DFT results

| formula | space group | system | theory | remark | result |
|---|---|---|---|---|---|
| CoPt2 (110) surface | I4/mmm, no. 139 | d_slab = 7.6 Å | r2SCAN | - | magnetic moment 0.93 μB/atom |
| palladium tetrafluoride | Cmce, no. 64 | freestanding sheet, 1 ML | HISS | doubtful | calculated smallest direct gap 1.727 eV |
| Ta8Nb3 | C2/m | (100) surface, 7.7 Å film | PET-OMat-S (machine-learned potential) | - | surface energy 2.48 J/m2 |
| TiNbWAl5 | P4/mmm, no. 123 | - | r²SCAN+rVV10 | - | density of states within about 0.4 eV of the Fermi level 0.510 states/eV per atom |